interface of AlGaN (Al fraction 0.125) with AlGaN (Al fraction 0.8125) grown on GaN(0001) by HSE06+SOC → barrier height for electrons going from Al0.125Ga0.875N to Al0.8125Ga0.1875N 0.867 eV, calculated Eg(Al0.125Ga0.875N) 3.47 eV, calculated Eg(Al0.8125Ga0.1875N) 4.67 eV
In3SnTe4Zr4 (P-4m2) by DFT (r2SCAN) → ΔHf -0.73 eV/atom
hexagonal K3P(0001) with a hexagonal BeO(11-20) overlayer by r2SCAN+rVV10 with HSE06 band edges → barrier height for holes going from BeO to K3P -6.15 eV, barrier height for electrons going from K3P to BeO 2.58 eV
cubic PbTe(100)/orthorhombic Ta3I7(001) interface by r2SCAN+rVV10 → interfacial work of separation 0.196 J m⁻², minimum atom–atom distance between film and substrate 3.34 angstrom, potential step due to the interface dipole 0.194 eV